DFT results

Hf2N2Se [P-3m1, No. 164], (01-12) surface plane / DFT-r2SCAN / γ_surf 1.08 J/m²
CaY3Sb4S12 [Pm], (101) surface / r²SCAN+rVV10 / γ_surf 0.48 J/m²
Cs2BaSiO4 [C2/m, No. 12], (11-1) surface plane / DFT (LDA) / γ_surf 0.42 J/m²
P4O6 [P21/m], (102) surface / r²SCAN+rVV10 / γ_surf 0.11 J/m²